DFT results

formula  symmetry  system  method  remark  result  observed
tetragonal Ga₆NiLi  P4/mmm, tetragonal  -  MACE-MPA-0 (machine-learned potential)  -  shear modulus (Hill average) 18.77 GPa; Young's modulus (Hill average) 50.61 GPa; elastic constant C11 80.02 GPa; elastic constant C12 30.07 GPa; elastic constant C13 48.25 GPa; elastic constant C33 99.78 GPa  -
rhombohedral ordered Cd₀.₅Zn₀.₅S₀.₂₅Te₀.₇₅  R3m, rhombohedral  -  GGA-PBEsol  -  shear modulus (Hill average) 16.80 GPa; Young's modulus (Hill average) 45.04 GPa; elastic constant C11 68.24 GPa; elastic constant C12 34.60 GPa; elastic constant C13 32.58 GPa; elastic constant C33 89.08 GPa  -
CsCdP3O6  R3  -  MACE-MPA-0 (machine-learned potential)  -  shear modulus (Hill average) 11.61 GPa; Young's modulus (Hill average) 31.02 GPa; elastic constant C11 34.89 GPa; elastic constant C12 24.25 GPa; elastic constant C13 20.58 GPa; elastic constant C33 108.0 GPa  -
tetragonal In₃CdCo₄  P4/mmm, tetragonal  lattice parameters set to Co₄ZnIn₃ values  PET-OMat-S (machine-learned potential)  -  shear modulus (Hill average) 63.70 GPa; Young's modulus (Hill average) 169.3 GPa; elastic constant C11 206.3 GPa; elastic constant C12 147.2 GPa; elastic constant C13 141.2 GPa; elastic constant C33 216.8 GPa  -
hexagonal AlCoSc₃  P6₃/mmc, hexagonal  -  MACE-MPA-0 (machine-learned potential)  -  shear modulus (Hill average) 37.64 GPa; Young's modulus (Hill average) 95.51 GPa; elastic constant C11 114.5 GPa; elastic constant C12 45.19 GPa; elastic constant C13 43.87 GPa; elastic constant C33 125.1 GPa  -
cubic SnCoTiLi  F4̄3m, cubic  lattice parameters set to LiTiRhSn values  PET-OMat-S (machine-learned potential)  -  shear modulus (Hill average) 46.71 GPa; Young's modulus (Hill average) 117.9 GPa; elastic constant C11 141.9 GPa; elastic constant C12 52.70 GPa; elastic constant C44 48.17 GPa; Poisson's ratio (Hill average) 0.262  -
hexagonal Sn₂InPd₃  P6/mmm, hexagonal  -  MACE-MPA-0 (machine-learned potential)  -  shear modulus (Hill average) 35.69 GPa; Young's modulus (Hill average) 94.32 GPa; elastic constant C11 139.9 GPa; elastic constant C12 64.87 GPa; elastic constant C13 56.16 GPa; elastic constant C33 158.3 GPa  -
CaB2O4  Cccm  -  GGA-PBEsol  -  shear modulus (Hill average) 72.67 GPa; Young's modulus (Hill average) 179.7 GPa; Poisson's ratio (Hill average) 0.237; longitudinal speed of sound in a polycrystal 8.222 km/s; transverse speed of sound in a polycrystal 4.829 km/s  -
tetragonal Rh₄Mo  I4/mmm, tetragonal  -  PET-MAD-S 1.6 (machine-learned potential)  -  shear modulus (Hill average) 125.0 GPa; Young's modulus (Hill average) 318.4 GPa; elastic constant C11 435.6 GPa; elastic constant C12 80.22 GPa; elastic constant C13 173.6 GPa; elastic constant C33 382.9 GPa  -
monoclinic Sn₃STe₂  C2/m, monoclinic  lattice parameters set to Ge₃STe₂ values  PET-OMat-S (machine-learned potential)  -  shear modulus (Hill average) 25.26 GPa; Young's modulus (Hill average) 67.86 GPa; Poisson's ratio (Hill average) 0.344; longitudinal speed of sound in a polycrystal 3.947 km/s; transverse speed of sound in a polycrystal 1.927 km/s; elastic Debye temperature 217.0 K  -
cubic GaKFr₂Cl₆  Fm3̄m, cubic  -  GGA-PBEsol  -  shear modulus (Hill average) 9.64 GPa; Young's modulus (Hill average) 24.98 GPa; elastic constant C11 41.96 GPa; elastic constant C12 9.56 GPa; elastic constant C44 6.71 GPa  -
AlB2-type Ga₂Ba  -  -  MACE-MPA-0 (machine-learned potential)  -  shear modulus (Hill average) 22.42 GPa; Young's modulus (Hill average) 54.34 GPa; elastic constant C11 67.40 GPa; elastic constant C12 14.84 GPa; elastic constant C13 14.77 GPa; elastic constant C33 59.87 GPa  -
orthorhombic Zr₄Ta₃Hf  Cmmm, orthorhombic  -  MACE-MPA-0 (machine-learned potential)  -  shear modulus (Hill average) 13.79 GPa; Young's modulus (Hill average) 39.41 GPa; Poisson's ratio (Hill average) 0.429; longitudinal speed of sound in a polycrystal 3.229 km/s; transverse speed of sound in a polycrystal 1.137 km/s; elastic Debye temperature 139.1 K  -
cubic CO  Fm3̄m, cubic  -  rev-vdW-DF2  -  shear modulus (Hill average) 118.4 GPa; Young's modulus (Hill average) 290.3 GPa; energy relative to the P213 structure 2506 meV/atom; longitudinal speed of sound in a polycrystal 10.59 km/s; transverse speed of sound in a polycrystal 6.299 km/s; elastic Debye temperature 1047 K  CO (α, Pa-3): Debye temperature 103.3 K (calorimetric, low-temperature limit)
monoclinic CsH₃Cd₂S₂O₁₀  C2/m, monoclinic  lattice parameters set to CsH₃Cu₂S₂O₁₀ values  SevenNet-0 (machine-learned potential)  -  shear modulus (Hill average) 12.98 GPa; Young's modulus (Hill average) 33.46 GPa; Poisson's ratio (Hill average) 0.289; longitudinal speed of sound in a polycrystal 3.321 km/s; transverse speed of sound in a polycrystal 1.810 km/s; elastic Debye temperature 251.7 K  -
tetragonal ordered CdS₀.₄Se₀.₂Te₀.₄  I4mm, tetragonal  -  PET-MAD-S 1.6 (machine-learned potential)  -  shear modulus (Hill average) 19.72 GPa; Young's modulus (Hill average) 52.05 GPa; elastic constant C11 100.4 GPa; elastic constant C12 40.02 GPa; elastic constant C13 32.49 GPa; elastic constant C33 50.76 GPa  -
SrB2S4  Cccm  -  BEEF-vdW  -  shear modulus (Hill average) 25.55 GPa; Young's modulus (Hill average) 63.85 GPa; energy relative to the R-3 structure 4.49 meV/atom; Poisson's ratio (Hill average) 0.250; longitudinal speed of sound in a polycrystal 5.219 km/s  -
monoclinic AgLi₃I₄  Pc, monoclinic  -  MACE-MPA-0 (machine-learned potential)  -  shear modulus (Hill average) 4.42 GPa; Young's modulus (Hill average) 12.09 GPa; highest zone-centre vibration of the computed cell 275.1 cm⁻¹; energy relative to the I-42m order 0.042 meV/atom; Poisson's ratio (Hill average) 0.368; longitudinal speed of sound in a polycrystal 2.354 km/s  -
Co2FeB2  P4/mbm  -  SevenNet-0 (machine-learned potential)  -  shear modulus (Hill average) 76.63 GPa; Young's modulus (Hill average) 209.9 GPa; elastic constant C11 366.8 GPa; elastic constant C12 246.6 GPa; elastic constant C13 242.8 GPa; elastic constant C33 270.0 GPa  -
tetragonal Ag₅Mg₄Sr  P4/mmm, tetragonal  -  GGA-PBEsol  -  shear modulus (Hill average) 23.40 GPa; Young's modulus (Hill average) 62.01 GPa; elastic constant C11 69.00 GPa; elastic constant C12 50.32 GPa; elastic constant C13 51.09 GPa; elastic constant C33 95.73 GPa  -
Fe2Pt3Ni3  Cm  -  PET-OMat-S (machine-learned potential)  -  shear modulus (Hill average) 77.86 GPa; Young's modulus (Hill average) 206.7 GPa; Poisson's ratio (Hill average) 0.327; longitudinal speed of sound in a polycrystal 4.689 km/s; transverse speed of sound in a polycrystal 2.376 km/s; elastic Debye temperature 336.0 K  -
Sn3SiO8  C222  -  SevenNet-l3i5+D3(BJ) (machine-learned potential)  -  shear modulus (Hill average) 57.28 GPa; Young's modulus (Hill average) 153.7 GPa; Poisson's ratio (Hill average) 0.341; longitudinal speed of sound in a polycrystal 6.478 km/s; transverse speed of sound in a polycrystal 3.180 km/s; elastic Debye temperature 457.9 K  -
orthorhombic Pd₄CoFe₅  Cmmm, orthorhombic  -  EAM (force field)  -  shear modulus (Hill average) 52.58 GPa; Young's modulus (Hill average) 142.8 GPa; Poisson's ratio (Hill average) 0.358; longitudinal speed of sound in a polycrystal 4.946 km/s; transverse speed of sound in a polycrystal 2.323 km/s; elastic Debye temperature 330.9 K  -
orthorhombic NiPtFe₅Mn  Amm2, orthorhombic  -  MACE-MPA-0 (machine-learned potential)  -  shear modulus (Hill average) 51.22 GPa; Young's modulus (Hill average) 139.7 GPa; Poisson's ratio (Hill average) 0.364; longitudinal speed of sound in a polycrystal 4.964 km/s; transverse speed of sound in a polycrystal 2.298 km/s; elastic Debye temperature 331.3 K  -
tetragonal Cu₅Pt₃  I4̄m2, tetragonal  -  PET-OMat-S (machine-learned potential)  -  shear modulus (Hill average) 57.32 GPa; Young's modulus (Hill average) 155.4 GPa; elastic constant C11 220.7 GPa; elastic constant C12 158.7 GPa; elastic constant C13 156.9 GPa; elastic constant C33 229.1 GPa  -
orthorhombic ordered Mg₀.₂₅Cd₀.₂₅Hg₀.₅S  Pmm2, orthorhombic  lattice parameters set to MgCdHg₂Se₄ values  GGA-PBEsol  -  shear modulus (Hill average) 18.72 GPa; Young's modulus (Hill average) 46.51 GPa; Poisson's ratio (Hill average) 0.242; longitudinal speed of sound in a polycrystal 3.341 km/s; transverse speed of sound in a polycrystal 1.949 km/s  -
monoclinic MgCs₂I₄  P2₁/m, monoclinic  -  GGA-PBEsol  -  shear modulus (Hill average) 3.11 GPa; Young's modulus (Hill average) 8.17 GPa; Poisson's ratio (Hill average) 0.313; longitudinal speed of sound in a polycrystal 1.689 km/s; transverse speed of sound in a polycrystal 0.882 km/s  -
tetragonal InMn₂CuTe₄  I4̄2m, tetragonal  -  SevenNet-0 (machine-learned potential)  -  shear modulus (Hill average) 10.68 GPa; Young's modulus (Hill average) 29.56 GPa; Poisson's ratio (Hill average) 0.385; longitudinal speed of sound in a polycrystal 3.289 km/s; transverse speed of sound in a polycrystal 1.425 km/s; elastic Debye temperature 151.7 K  -
orthorhombic HfCu₂Cs₂Se₄  C222, orthorhombic  -  PET-OMat-S (machine-learned potential)  -  shear modulus (Hill average) 17.49 GPa; Young's modulus (Hill average) 43.15 GPa; Poisson's ratio (Hill average) 0.234; longitudinal speed of sound in a polycrystal 3.004 km/s; transverse speed of sound in a polycrystal 1.771 km/s; elastic Debye temperature 189.4 K  -
tetragonal Ni₃PtV₂  P4/mmm, tetragonal  -  PET-OMat-S (machine-learned potential)  -  shear modulus (Hill average) 78.17 GPa; Young's modulus (Hill average) 207.6 GPa; elastic constant C11 349.0 GPa; elastic constant C12 105.1 GPa; elastic constant C13 148.9 GPa; elastic constant C33 303.1 GPa  -
orthorhombic PtRuY  Imma, orthorhombic  -  PET-OMat-S (machine-learned potential)  -  shear modulus (Hill average) 63.51 GPa; Young's modulus (Hill average) 167.7 GPa; Poisson's ratio (Hill average) 0.320; longitudinal speed of sound in a polycrystal 4.550 km/s; transverse speed of sound in a polycrystal 2.341 km/s; elastic Debye temperature 295.7 K  -
rhombohedral BiAu₃Na₂RbP  R3m, rhombohedral  -  SevenNet-0 (machine-learned potential)  doubtful: it relaxed to a cell whose proportions differ from the given one's by over 8%  shear modulus (Hill average) 7.10 GPa; Young's modulus (Hill average) 18.93 GPa; elastic constant C11 33.13 GPa; elastic constant C12 18.67 GPa; elastic constant C13 14.00 GPa; elastic constant C33 19.58 GPa  -